Calculated properties

Within HSE06 hybrid DFT, triclinic Be₃H₄Cl₂ in P1, No. 1 is found to have a theoretical smallest direct gap of 6.72 eV and a density ρ of 1.45 g cm⁻³.
Within r²SCAN+U, monoclinic LiFeF₄ in P2₁/c, No. 14 is found to have a theoretical smallest direct gap of 3.59 eV.
Within HSE06 hybrid DFT, Si2O3ClF in Pmn21 is found to have a theoretical smallest direct gap of 7.53 eV.
triclinic Fe₃MoO₆ in P1̄, No. 2 was studied in r²SCAN+U, where its theoretical smallest direct gap equals 0.55 eV.
Within HSEsol, cubic LuOBr in P2₁3, No. 198 is found to have a theoretical smallest direct gap of 6.20 eV, a density ρ of 8.37 g cm⁻³ and a ΔE vs. competing phases of 178 meV atom⁻¹.
Within optB86b-vdW, rhombohedral AlO(OH) in R3m, No. 160 is found to have a theoretical smallest direct gap of 6.07 eV.
tetragonal HgInAlTe₄ in I4̄, No. 82 was studied in HSE06 hybrid DFT, where its theoretical smallest direct gap equals 1.76 eV, its density ρ equals 5.90 g cm⁻³ and its ΔE vs. competing phases equals -2 meV atom⁻¹.
Within r²SCAN+rVV10, trigonal CrAt₃ in P3̄1c, No. 163 is found to have a theoretical smallest direct gap of 0.89 eV.
hexagonal LiOH·3H₂O in P6₃, No. 173 was studied in r²SCAN+D4, where its theoretical smallest direct gap equals 5.76 eV.
Within HSE06 hybrid DFT, rhombohedral Rb₄BiSbCl₁₂ in R3̄m, No. 166 is found to have a theoretical smallest direct gap of 1.22 eV.
When GeTe (rhombohedral, R3m) is measured, the density is 6.19 g/cm³. rhombohedral GeTe in R3̄m, No. 166 was studied in HSEsol, where its theoretical smallest direct gap equals 0.45 eV and its density ρ equals 5.79 g cm⁻³.
orthorhombic LuVF₆ in Imma, No. 74 was studied in r²SCAN+U, where its theoretical smallest direct gap equals 1.61 eV.
CsGaS2-mC16 in C2/c was studied in HSE06 hybrid DFT, where its theoretical smallest direct gap equals 4.44 eV.
Within DFT (PBE), Ni2Mn5O12 in C2/m is found to have a theoretical smallest direct gap of 0.34 eV.
monoclinic Pb₂ZnF₆ in C2/c, No. 15 was studied in HSE06 hybrid DFT, where its theoretical smallest direct gap equals 6.09 eV, its density ρ equals 7.44 g cm⁻³ and its ΔE vs. competing phases equals 14 meV atom⁻¹.
monoclinic Mg₂ScO₂(BO₃) in P2/m, No. 10 was studied in r2SCAN meta-GGA, where its theoretical smallest direct gap equals 3.89 eV.